Calculated properties

| crystal | space group | functional | result |
|---|---|---|---|
| Ra₆Te₅S | C2/m, no. 12 | r2SCAN+rVV10 | Vzz at the S nucleus 0.122 ×10²¹ V/m²; ηQ(S) 0.02; magnitude of e²qQ/h at the S site 0.205 MHz; highest NQR transition frequency for S 0.102 MHz |
| C₄H₁₆B₂N₂ | P1̄, no. 2 | r2SCAN+rVV10 | Vzz at the B nucleus -1.72 ×10²¹ V/m²; ηQ(B) 0.55; magnitude of e²qQ/h at the B site 1.69 MHz; highest NQR transition frequency for B 0.885 MHz; Vzz at the N nucleus -6.01 ×10²¹ V/m²; ηQ(N) 0.62 |
| In₃Rh₄Ta | P4/mmm, no. 123 | r2SCAN meta-GGA | Vzz at the Ta nucleus 7.16 ×10²¹ V/m²; ηQ(Ta) 0.00; magnitude of e²qQ/h at the Ta site 549 MHz; highest NQR transition frequency for Ta 118 MHz |
| PdMg₄Ba | Pmma, no. 51 | r2SCAN meta-GGA | Vzz at the Ba nucleus -3.75 ×10²¹ V/m²; ηQ(Ba) 0.31; magnitude of e²qQ/h at the Ba site 21.4 MHz; highest NQR transition frequency for Ba 10.9 MHz; Vzz at the Pd nucleus 4.16 ×10²¹ V/m²; ηQ(Pd) 0.91 |
| GaCoNi₂ | C2/m, no. 12 | r2SCAN meta-GGA | Vzz at the Co nucleus -3.06 ×10²¹ V/m²; ηQ(Co) 0.44; magnitude of e²qQ/h at the Co site 31.1 MHz; highest NQR transition frequency for Co 6.52 MHz; Vzz at the Ga nucleus -1.32 ×10²¹ V/m²; ηQ(Ga) 0.05 |
| V₂Cu₃Tl₃S₈ | C2, no. 5 | r2SCAN meta-GGA | Vzz at the V nucleus -0.68 ×10²¹ V/m²; ηQ(V) 0.94; magnitude of e²qQ/h at the V site 0.854 MHz; highest NQR transition frequency for V 0.166 MHz |
| GaRhCaBa | R3m, no. 160 | r2SCAN+rVV10 | Vzz at the Ba nucleus -9.14 ×10²¹ V/m²; ηQ(Ba) 0.00; magnitude of e²qQ/h at the Ba site 52.2 MHz; highest NQR transition frequency for Ba 26.1 MHz; Vzz at the Ca nucleus 0.33 ×10²¹ V/m²; ηQ(Ca) 0.00 |
| In₂Ag₅O₆ | P3̄1m, no. 162 | r2SCAN meta-GGA | Vzz at the In nucleus 1.43 ×10²¹ V/m²; ηQ(In) 0.00; magnitude of e²qQ/h at the In site 26.7 MHz; highest NQR transition frequency for In 4.45 MHz; Vzz at the O nucleus 5.75 ×10²¹ V/m²; ηQ(O) 0.02 |
| Y2Se | Cmcm | r2SCAN+rVV10 | Vzz at the Se nucleus 2.13 ×10²¹ V/m²; ηQ(Se) 0.76 |
| Y3Mg3PtCuAg | P-6 | r2SCAN meta-GGA | Vzz at the Y nucleus 4.09 ×10²¹ V/m²; ηQ(Y) 0.21; Vzz at the Mg nucleus -0.48 ×10²¹ V/m²; ηQ(Mg) 0.04; magnitude of e²qQ/h at the Mg site 2.29 MHz; highest NQR transition frequency for Mg 0.687 MHz |
| GaPdTlF₆ | P312, no. 149 | r2SCAN meta-GGA | Vzz at the F nucleus -8.65 ×10²¹ V/m²; ηQ(F) 0.73 |
| LiTiSi2O6 | C2/c | r2SCAN+U | Vzz at the Li nucleus -0.151 ×10²¹ V/m²; ηQ(Li) 0.08; magnitude of e²qQ/h at the Li site 0.146 MHz; highest NQR transition frequency for Li 0.073 MHz; Vzz at the Ti nucleus 8.29 ×10²¹ V/m²; ηQ(Ti) 0.31 |
| Rh₇Y₄Sb₆ | Im3̄m, no. 229 | r2SCAN meta-GGA | Vzz at the Y nucleus 12.4 ×10²¹ V/m²; ηQ(Y) 0.00; Vzz at the Sb nucleus 9.42 ×10²¹ V/m²; ηQ(Sb) 0.00; magnitude of e²qQ/h at the Sb site 124 MHz; highest NQR transition frequency for Sb 37.1 MHz |
| PdRhTa₂ | I4/mmm, no. 139 | r2SCAN meta-GGA | Vzz at the Ta nucleus 0.38 ×10²¹ V/m²; ηQ(Ta) 0.00; magnitude of e²qQ/h at the Ta site 29.2 MHz; highest NQR transition frequency for Ta 6.27 MHz; Vzz at the Rh nucleus -2.19 ×10²¹ V/m²; ηQ(Rh) 0.00 |
| Al₃RhY₄ | Pmm2, no. 25 | r2SCAN meta-GGA | Vzz at the Rh nucleus -7.22 ×10²¹ V/m²; ηQ(Rh) 0.94 |
| TlPSeS₂ | Immm, no. 71 | r2SCAN+rVV10 | Vzz at the Tl nucleus -3.65 ×10²¹ V/m²; ηQ(Tl) 0.36; Vzz at the P nucleus -3.83 ×10²¹ V/m²; ηQ(P) 0.59; Vzz at the Se nucleus -45.7 ×10²¹ V/m²; ηQ(Se) 0.55 |
| NbVSnC | P-3m1 | r2SCAN meta-GGA | Vzz at the Nb nucleus 2.39 ×10²¹ V/m²; ηQ(Nb) 0.00; magnitude of e²qQ/h at the Nb site 18.5 MHz; highest NQR transition frequency for Nb 3.09 MHz; Vzz at the V nucleus 1.83 ×10²¹ V/m²; ηQ(V) 0.00 |
| VBa₃O₆ | Cmc2₁, no. 36 | r2SCAN meta-GGA | Vzz at the V nucleus -2.87 ×10²¹ V/m²; ηQ(V) 0.17; magnitude of e²qQ/h at the V site 3.61 MHz; highest NQR transition frequency for V 0.772 MHz |
| VW3Cr2B4 | Amm2 | r2SCAN meta-GGA | Vzz at the V nucleus 0.54 ×10²¹ V/m²; ηQ(V) 0.11; magnitude of e²qQ/h at the V site 0.680 MHz; highest NQR transition frequency for V 0.145 MHz; Vzz at the Cr nucleus -0.56 ×10²¹ V/m²; ηQ(Cr) 0.57 |
| Ga₃CoCa | Pnma, no. 62 | r2SCAN meta-GGA | Vzz at the Ca nucleus 2.02 ×10²¹ V/m²; ηQ(Ca) 0.51; magnitude of e²qQ/h at the Ca site 1.99 MHz; highest NQR transition frequency for Ca 0.415 MHz; Vzz at the Co nucleus 1.46 ×10²¹ V/m²; ηQ(Co) 0.44 |
| Y2In3NpTe6 | C2/m | r2SCAN+rVV10 | Vzz at the Y nucleus -0.60 ×10²¹ V/m²; ηQ(Y) 0.29 |
| PdBa₂Si₃ | Fmmm, no. 69 | r2SCAN meta-GGA | Vzz at the Pd nucleus 16.3 ×10²¹ V/m²; ηQ(Pd) 0.02; magnitude of e²qQ/h at the Pd site 260 MHz; highest NQR transition frequency for Pd 78.0 MHz |
| Tl2ReF6 | P-3m1 | r2SCAN meta-GGA | Vzz at the Tl nucleus -0.039 ×10²¹ V/m²; ηQ(Tl) 0.22; Vzz at the Re nucleus 6.03 ×10²¹ V/m²; ηQ(Re) 0.00; magnitude of e²qQ/h at the Re site 283 MHz; highest NQR transition frequency for Re 84.9 MHz |
| IrAlYO₆ | P3̄1c, no. 163 | r2SCAN meta-GGA | Vzz at the Y nucleus -4.42 ×10²¹ V/m²; ηQ(Y) 0.10; Vzz at the Al nucleus 0.31 ×10²¹ V/m²; ηQ(Al) 0.14; magnitude of e²qQ/h at the Al site 1.11 MHz; highest NQR transition frequency for Al 0.333 MHz |